CsNa(BF4)2 in R-3 by r2SCAN => volume 15.2 Å³/atom